DFT results

With PBE+D3(BJ), we obtain for the tantalum vanadium selenide TaVSe₅ (No. 6) (under 1.5 GPa pressure) a unit-cell parameter a of 6.211 angstrom, a cell parameter along the b axis of 3.641 angstrom, a lattice parameter c of 7.488 angstrom, a calculated density of 6.234 g cm⁻³, a nearest-neighbor distance averaged over all atoms of 2.375 angstrom and a shortest Ta nearest-neighbour distance of 2.409 angstrom.